Simulation summary

crystal  space group  case  theory  remark  result
ScPtCuZn intermetallic  No. 216  -  DFT (LDA)  -  average volume per atom 15 Å³ per atom
Rh3PtCu4 intermetallic  No. 10  at 8 GPa  DFT-r2SCAN  -  unit cell dimension a 5.283 Å; b lattice parameter 2.655 Å; unit-cell parameter c 7.157 Å; volumetric mass density 12.54 g/cc; average nearest-neighbor distance 2.549 Å; shortest Cu–neighbor distance in the first coordination shell 2.514 Å
Mn4IrRhSi2  P-4m2  -  PET-OMat-S (machine-learned potential)  -  elastic stiffness c44 123.3 GPa; VRH Poisson's ratio 0.311; longitudinal acoustic velocity (polycrystalline average) 6.464 km/s; vt (polycrystal) 3.387 km/s; elastic-constant Debye temperature TD 489.2 K
ordered ZnS0.25Te0.75  No. 156  -  GAM  -  hole conductivity effective mass (directional harmonic mean) 0.237 mₑ; Hill-averaged shear modulus GH 20.61 GPa; Young's modulus E in the Hill approximation 52.54 GPa; elastic stiffness c11 65.93 GPa; elastic stiffness c12 29.24 GPa
Au3PTe2S2  No. 7  -  PBE0  -  calculated energy band gap 1.6 eV
TiCuB (titanium copper boride)  No. 63  -  LAK  doubtful: it includes the strain energy of another functional's geometry  enthalpy of formation -0.6 eV atom⁻¹
Ba2IrZnS6 (barium iridium zinc sulfide)  No. 225  -  SCAN+rVV10  -  enthalpy of formation -1.0 eV atom⁻¹
ordered TiV3Si0.5Ge1.5  No. 5  -  MACE-MPA-0 (machine-learned potential)  -  min. optical phonon freq. at Γ (imag. as negative) 96.03 cm-1
Sc2CdSiO6  No. 146  -  DFT-PBEsol  -  calculated minimum direct band gap 3.720 eV
Ni3Co3Ge2Si4  No. 6  -  DFT-PBEsol  doubtful: the average over energy may be far from the value at the Fermi level itself, and can even change the other way  DOS within ~0.4 eV of EF 0.543 states/eV per atom
Ba3SrRh2O9 (barium strontium rhodium oxide)  No. 164  at 1.5 GPa  CHGNet 0.3.0 (machine-learned potential)  -  average volume per atom 16 Å³ per atom
Zn4SnSiO8  P3m1  -  DFT-r2SCAN  -  electron effective mass 0.29 mₑ
NbCr4Mo2 intermetallic  No. 166  -  DFT-PBEsol  -  DOS within ~0.2 eV of EF 0.642 states/eV per atom
Na2CsPO4  No. 121  -  DFT-PBEsol  -  volumetric mass density 3.657 g/cc; average nearest-neighbor distance 1.936 Å; unit cell dimension a 5.734 Å; unit-cell parameter c 7.565 Å; average of the 4 shortest interatomic distances from the P site 1.562 Å
NaTbO2 (sodium terbium oxide)  No. 12  P2/m-ordered, unlike-pair fraction 50%  DFT-HSE06  doubtful: it includes the strain energy of another functional's geometry  ΔE vs. R-3m order 0.014 meV per atom
ordered Cd0.8Hg0.2Se0.4Te0.6  No. 160  at 1 GPa  Stillinger-Weber (force field)  -  average volume per atom 31 Å³ per atom
Co6RuNi intermetallic  No. 25  -  PBEsol+DMFT  -  largest persistent d-electron local moment in the paramagnet 0.803 Bohr magnetons; maximum instantaneous local moment of a d shell 1.636 Bohr magnetons; QP mass enhancement 2.064
Au5Ni4  C2/m  no spin  BEEF-vdW  -  calculated energy band gap 0.0 eV
Zr2TiVS8 (zirconium titanium vanadium sulfide)  No. 164  at 1 GPa  r2SCAN+D3(BJ)+SOC  -  magnetization M 0.1 μB per atom
YScCu2O4 (yttrium scandium copper oxide)  No. 164  biaxial ε∥ = -1.2%, (0001) plane  DFT-HSE06  -  calculated energy band gap 4.0 eV
CN  No. 186  -  RPA@r2SCAN  -  enthalpy of formation 2.2 eV atom⁻¹
Ag3Sn2Sb (silver tin antimonide)  No. 123  -  vdW-DF2  -  average volume per atom 26 Å³ per atom
CaSnBr4 (calcium tin bromide)  No. 12  -  rev-vdW-DF2  -  average volume per atom 33 Å³ per atom
Sr2AuAsO6  C2/m  +0.75% biaxial strain in the (010) plane  DFT-r2SCAN  doubtful  hole conductivity effective mass (directional harmonic mean) 3.043 mₑ
LiFeO3 (lithium iron oxide)  No. 148  -  DFT-PBEsol  -  enthalpy of formation -1.5 eV atom⁻¹
Zr2I4BrCl  Pm  at 6 GPa  r2SCAN+D3(BJ)  -  DOS within ~0.2 eV of EF 0.352 states/eV per atom
Os2Ir intermetallic  No. 12  -  optB88-vdW  doubtful: it includes the strain energy of another functional's geometry  enthalpy of formation 0.1 eV atom⁻¹
Pb3Pt3STe5  No. 8  -  DFT-PBEsol  -  DOS within ~0.4 eV of EF 0.363 states/eV per atom
Ni3Ge (nickel germanide)  No. 74  using the Pt3Ge cell parameters  PBEsol+DMFT  -  largest persistent d-electron local moment in the paramagnet 0.260 Bohr magnetons; maximum instantaneous local moment of a d shell 1.036 Bohr magnetons; QP mass enhancement 2.133
ScNb4Fe5  P4/mmm  +2.4% uniaxial strain along [100]  PBEsol+DMFT  -  largest persistent d-electron local moment in the paramagnet 0.975 Bohr magnetons; maximum instantaneous local moment of a d shell 1.914 Bohr magnetons; QP mass enhancement 2.082
C8H10BrNO  No. 2  -  rVV10  -  electron effective mass 2.89 mₑ
LiBC4N4  P-43m  -  DFT-PBEsol  doubtful  hole conductivity effective mass (directional harmonic mean) 3.196 mₑ